DFT results

- Gd3In [Pm-3m, No. 221]: DFT-r2SCAN electrons per atom (filled shells, Gd 5d) 2.1, band centre from the Fermi level (filled shells, Gd 5d) -1.20 eV, electrons per atom (filled shells, Gd 4f) 7.0, band centre from the Fermi level (filled shells, Gd 4f) -5.44 eV, electrons per atom (filled shells, In 5s) 1.1, band centre from the Fermi level (filled shells, In 5s) -5.44 eV